CoSi₂ (space group #225), randomly placed Cu atoms on Co sites, 5.8 per 100 lattice sites, or 17% of the Co sites / DFT (PBEsol) / typical nearest-neighbor distance d(Cu–Cu) 3.78 angstrom / typical separation of Cu from its nearest Co neighbour 3.75 angstrom / typical separation of Cu from its nearest Si neighbour 2.35 angstrom / typical nearest-neighbor distance d(Co–Co) 3.76 angstrom / typical separation of Co from its nearest Si neighbour 2.26 angstrom / typical nearest-neighbor distance d(Si–Si) 2.62 angstrom